crystal, system, method, remark, "E_seg at the most stable segregation site, relative to a substitutional site in bulk CoSi2 (negative if bound) [eV]"
Mn substituting for Si at the coincidence interface of Si-terminated CoSi2(111) with N-terminated WC-type TaN(0001), "one solute atom per 0.86 nm², matched at 7:12 surface cells, rotated by 10.9°, TaN strained by -2.2% and -2.2%", RPBE, "not checked against measurements; an idealized interface, with no sites tried inside the TaN; a lower structure may exist; the clean interface may be only metastable", -0.67
W substituting for Si at the Σ9 (221)[1-10] symmetric tilt grain boundary in fluorite CoSi2, A = 1.27 nm² per solute, RPBE, not checked against measurements; the solute relaxes over 1 Å off that site, -0.88